{"formula": "Mg8Sb", "sg": "I4/mmm, no. 139", "xc": "r²SCAN", "Mg–Mg nearest-neighbor distance [Å]": 3.13, "shortest Mg–Sb bond length [Å]": 3.17}
{"formula": "AlPt4Sc2La", "sg": "R-3m, no. 166", "xc": "r²SCAN", "shortest Pt–Al bond length [Å]": 2.57, "shortest Sc–Pt bond length [Å]": 2.69, "shortest La–Pt bond length [Å]": 3.18}
{"formula": "Zn4Pt5Pd4", "sg": "I4/m, no. 87", "xc": "r²SCAN", "shortest Pt–Zn bond length [Å]": 2.61, "shortest Pd–Zn bond length [Å]": 2.67}
{"formula": "Ir2KO6", "sg": "P-31m, no. 162", "xc": "r²SCAN", "shortest Ir–O bond length [Å]": 1.93, "shortest K–O bond length [Å]": 2.75}